DFT results

| Compound | System | Theory | Remark | Activation energy for reaction out of the adsorbed state from the Arrhenius equation at 250 °C [eV] | log10(k/s⁻¹) from the adsorbed state at 250 °C | log10 of the reactive uptake coefficient at 250 °C |
|---|---|---|---|---|---|---|
| bare Ru(0001) | reaction [C2H3O2]* + Ru(C6H6)(chd) → [C2H3O2]Ru(C6H6)* + chd (Ru(C6H6)(chd) = (benzene)(1,3-cyclohexadiene)ruthenium) at a full inhibitor layer of acetic acid (bound by AcOH → C2H3O2* + ½ H2; 7.6 per nm²), 1.57 nm² cell, gas at 10 Pa | transition-state theory on rev-vdW-DF2//r2SCAN+rVV10 | not checked against measurements; from a constrained structure, not a true saddle; the true top may be higher; with estimated vibrations | 2.99 | -15.9 | -31.6 |